Computed values

crystal & space group & case & observed & method & result \\
\hline
NbCrC2 & R-3m & double counting: fixed, bands: pbesol, kelvin: 600 & - & PBEsol+DMFT at 600 K with a fixed double counting, paramagnetic & charge gap of the paramagnetic DMFT solution 0.0 eV; m*/m_DFT from DMFT 2.50; Sommerfeld coefficient γ per formula unit from DMFT 23.6 mJ/(mol K²); maximum persistent local magnetic moment along one axis in the paramagnetic state (DMFT) 1.10 μB; highest DMFT-calculated instantaneous local moment along the quantization axis 2.17 μB \\
CoSi(BO3)2 & R-3 & - & - & r²SCAN+U & mass per unit volume 4.12 g/cm3; formation energy ΔEcp relative to the most competing phases 75 meV atom⁻¹ \\
Th3P2N2 & R-3m & - & - & HSE06 & calculated lowest direct bandgap 1.42 eV \\
CaAgTe2 & C2 & - & - & r²SCAN & mass per unit volume 5.55 g/cm3; cohesive energy per atom 3.34 eV atom⁻¹ \\
YGaO2 & P3m1 & - & - & r²SCAN & mean atomic volume 14.3 Å^3/atom \\
Ni6AlSi & Fm-3m & - & - & r²SCAN & compression modulus 221 GPa \\
Y3Sc5Ni8 & Pm-3m & - & - & r²SCAN & total magnetic moment per atom 0.00 μ_B/atom \\
Cr(BF4)F2 & P-42m & - & - & r²SCAN+U & total magnetic moment per atom 0.00 μ_B/atom \\
Zr8TaN9(110) surface & I4/mmm & - & - & r²SCAN & E_vac − EF 2.11 eV \\
BaS2 & I4/mmm & - & - & r²SCAN & total magnetic moment per atom 0.00 μ_B/atom \\
Ag4P3 & R32 & - & - & r²SCAN+rVV10 & total magnetic moment per atom 0.00 μ_B/atom \\
Fe2O3 & Cmc2_1 & - & Fe2O3 (α, R-3c): formation enthalpy = -821.3 kJ/mol (298 K) & r²SCAN+U & ΔEf -1.56 eV atom⁻¹ \\